Cu₃VS₄(110) (P4̄3m) deposited on Dy₂O₃(110) (Ia3̄) | r2SCAN+rVV10 with HSE06 band edges (remark: 4f levels left out) | valence band offset Ev(Cu₃VS₄) − Ev(Dy₂O₃): 1.93 eV | conduction band offset Ec(Cu₃VS₄) − Ec(Dy₂O₃): -1.56 eV
HfSe₂(0001) (P3̄m1) deposited on WSe₂(0001) (P6₃/mmc) | r2SCAN+rVV10 with HSE06 band edges | valence band offset Ev(HfSe₂) − Ev(WSe₂): -0.727 eV | conduction band offset Ec(HfSe₂) − Ec(WSe₂): -1.14 eV
InTaO₄(010) (P2/c) deposited on MgPdF₆(011̄2) (R3̄) | r2SCAN+rVV10 with HSE06 band edges | valence band offset Ev(InTaO₄) − Ev(MgPdF₆): 2.71 eV | conduction band offset Ec(InTaO₄) − Ec(MgPdF₆): 3.84 eV
K₂HgO₂(001) (I4/mmm) deposited on Sr₃P₂O₈(0001) (R3̄m) | r2SCAN+rVV10 with HSE06 band edges | valence band offset Ev(K₂HgO₂) − Ev(Sr₃P₂O₈): 0.624 eV | conduction band offset Ec(K₂HgO₂) − Ec(Sr₃P₂O₈): -3.62 eV